Calculations on YCuP (yttrium copper phosphide) in P-6m2 with DFT-r2SCAN yield a 450 nm reflectance of 44 %, a 550 nm reflectance of 51 %, a 633 nm reflectance of 48 % and a 650 nm reflectance of 47 %.
With DFT-r2SCAN, we obtain for BaAl3Ge3 in Pm-3n a 450 nm reflectance of 57 %, a 550 nm reflectance of 46 %, a 633 nm reflectance of 43 % and a 650 nm reflectance of 42 %.
Calculations on NiPtAl2 intermetallic in P4/mmm with DFT-r2SCAN yield a 450 nm reflectance of 45 %, a 550 nm reflectance of 52 %, a 633 nm reflectance of 46 % and a 650 nm reflectance of 43 %.
With r2SCAN+rVV10, we obtain for La2AgSb (lanthanum silver antimonide) in P4/mmm a 450 nm reflectance of 42 %, a 550 nm reflectance of 43 %, a 633 nm reflectance of 43 % and a 650 nm reflectance of 44 %.
With r2SCAN+rVV10, we obtain for MoSSe2TeW in P3m1 a 450 nm reflectance of 45 %, a 550 nm reflectance of 43 %, a 633 nm reflectance of 41 % and a 650 nm reflectance of 40 %.
With DFT-r2SCAN, we obtain for Ni5GaAl2 in I4/mmm a 450 nm reflectance of 45 %, a 550 nm reflectance of 54 %, a 633 nm reflectance of 56 % and a 650 nm reflectance of 56 %.
With DFT-r2SCAN, we obtain for TaNi6Cu in P-6m2 a 450 nm reflectance of 58 %, a 550 nm reflectance of 57 %, a 633 nm reflectance of 63 % and a 650 nm reflectance of 63 %.
With r2SCAN+rVV10, we obtain for CsTi3Bi5 in P6/mmm a 450 nm reflectance of 37 %, a 550 nm reflectance of 38 %, a 633 nm reflectance of 36 % and a 650 nm reflectance of 36 %.
With DFT-r2SCAN, we obtain for Heusler Au2InLa a 450 nm reflectance of 31 %, a 550 nm reflectance of 63 %, a 633 nm reflectance of 74 % and a 650 nm reflectance of 74 %.
With DFT-r2SCAN, we obtain for ScNiRu2Ga4 intermetallic in R-3m a 450 nm reflectance of 57 %, a 550 nm reflectance of 56 %, a 633 nm reflectance of 56 % and a 650 nm reflectance of 58 %.
With DFT-r2SCAN, we obtain for Ta2Ni3Pt2 in C2/m a 450 nm reflectance of 54 %, a 550 nm reflectance of 52 %, a 633 nm reflectance of 51 % and a 650 nm reflectance of 51 %.
Calculations on La2PdAu intermetallic in Amm2 with DFT-r2SCAN yield a 450 nm reflectance of 40 %, a 550 nm reflectance of 48 %, a 633 nm reflectance of 50 % and a 650 nm reflectance of 51 %.